| Formula | Space group | Method | Highest magnetic moment on any atom [μB] | Saturation magnetization [T] | Energy advantage of parallel spin alignment over the best alternative arrangement [meV per magnetic atom] |
|---|---|---|---|---|---|
| Mn2HF3 | Cc | r²SCAN+U | 4.05 | 0.00 | -30 |
| MnSO4·H2O | C2 | r²SCAN+U | 4.18 | 0.00 | -2 |